compound, system, theory, remark, "E_t − E_v (+1/-1), a-InGa3Zn2O8 [eV]", "E_t − E_v (0/-1), a-InGa3Zn2O8 [eV]"
Sn_Ga near the a-HfO2/a-InGa3Zn2O8 interface, 1.2 Å into the amorphous InGa3Zn2O8 from interface 1, hybrid DFT (HSE06), one site in one model; one charge is only metastable; the glass itself may hold the carrier; includes a wider rearrangement of the stack; this method missed its lab check, 3.82, 3.03